r2SCAN meta-GGA predicts that high-pressure clinoenstatite (MgSiO3) (C2/c) has a mean Bader atomic volume of magnesium of 4.7 Å^3, a mean Bader atomic volume of silicon of 2.8 Å^3 and a mean Bader atomic volume of oxygen of 14.3 Å^3.